Simulation summary

compound, system, functional, remark, ¹⁷O quadrupole coupling C_Q (eQV_zz/h) [MHz]
amorphous InGaZnO4 with a low mass density of 5.24 g cm⁻³, "O atom (bonded to 1 In, 1 Ga and 1 Zn; 2.40 Å from the defect) at an O vacancy (charge 0; the missing O was bonded to 1 In, 1 Ga and 1 Zn; nearest metals Zn at 1.7 Å, In at 1.7 Å, Ga at 2.8 Å, In at 3.1 Å and Ga at 3.3 Å)", LAK on r2SCAN geometries, such values missed their lab check; a learned potential made the glass, 4.30